DFT results

When CsNI (space group C2/m) is calculated with r2SCAN+rVV10, the N–N nearest-neighbor distance is 1.09 Å, the NN Cs–N separation is 3.59 Å and the NN Cs–I separation is 3.79 Å.

When MnFe3V2(PO4)6 (space group P1) is calculated with r2SCAN+U, the NN P–O separation is 1.49 Å, the NN Mn–O separation is 1.87 Å, the NN Fe–O separation is 1.89 Å and the NN V–O separation is 1.97 Å.

When monoclinic C8H7NO2S (space group No. 14) is calculated with r2SCAN+rVV10, the NN C–H separation is 1.08 Å, the NN C–N separation is 1.16 Å, the C–C nearest-neighbor distance is 1.38 Å and the NN O–S separation is 1.43 Å.

We ran r2SCAN on tetragonal YPdCuSi2 (space group No. 119) and found that its Si–Si nearest-neighbor distance is 2.33 Å, its NN Cu–Si separation is 2.42 Å, its NN Pd–Si separation is 2.42 Å and its NN Y–Si separation is 3.08 Å.

When tetragonal Ba2Ir4Sn3Sb (space group No. 115) is calculated with r2SCAN, the NN Ir–Sb separation is 2.67 Å, the NN Ir–Sn separation is 2.67 Å and the NN Ba–Ir separation is 3.53 Å.

We ran r2SCAN+rVV10 on monoclinic C2F4 (TFE) (space group No. 14) and found that its NN C–F separation is 1.32 Å.

When tetragonal Ba2Pd4Zn3In (space group No. 115) is calculated with r2SCAN, the NN Pd–Zn separation is 2.58 Å, the NN Pd–In separation is 2.69 Å and the NN Ba–Pd separation is 3.39 Å.

When triclinic AgCu2RuF8 (space group No. 2) is calculated with r2SCAN+U, the NN Cu–F separation is 1.88 Å, the NN Ru–F separation is 1.97 Å and the NN Ag–F separation is 2.31 Å.

When monoclinic PbV4Se8 (space group No. 12) is calculated with r2SCAN, the NN V–Se separation is 2.46 Å and the NN Pb–Se separation is 3.02 Å.

We ran r2SCAN+U+rVV10 on monoclinic Fe2SbCl8 (space group No. 12) and found that its NN Fe–Cl separation is 2.17 Å and its NN Sb–Cl separation is 2.61 Å.

We ran r2SCAN+U on monoclinic BaYFe4O7 (space group No. 4) and found that its NN Fe–O separation is 1.88 Å, its NN Y–O separation is 2.24 Å and its NN Ba–O separation is 2.71 Å.

When hexagonal Ru3Rh (space group No. 194) is calculated with r2SCAN, the Ru–Ru nearest-neighbor distance is 2.64 Å and the NN Ru–Rh separation is 2.65 Å.

We ran r2SCAN on Zr3Zn2Al (space group P4/mmm) and found that its NN Zr–Zn separation is 2.90 Å and its NN Zr–Al separation is 2.97 Å.

When monoclinic SiH2 (space group No. 11) is calculated with r2SCAN+rVV10, the NN Si–H separation is 1.49 Å.

When rhombohedral Sc4Co2Pd (space group No. 166) is calculated with r2SCAN, the NN Sc–Co separation is 2.67 Å and the NN Sc–Pd separation is 2.78 Å.

We ran r2SCAN+rVV10 on KYGeS3 (space group P21/m) and found that its NN Ge–S separation is 2.31 Å, its NN Y–S separation is 2.69 Å and its NN K–S separation is 3.18 Å.